Simulation summary

Cr6Ge6Nb [P6/mmm]; PET-OMat-S (machine-learned potential); C44 100.5 GPa; VRH Poisson's ratio 0.252; longitudinal wave velocity of the polycrystalline aggregate 6.199 km/s; polycrystalline shear wave velocity 3.569 km/s; Debye temperature derived from elastic moduli 491.4 K
HgCdSeTe [P3m1]; SevenNet-0 (machine-learned potential); C44 8.51 GPa; VRH Poisson's ratio 0.391; longitudinal wave velocity of the polycrystalline aggregate 2.739 km/s; polycrystalline shear wave velocity 1.161 km/s; Debye temperature derived from elastic moduli 121.1 K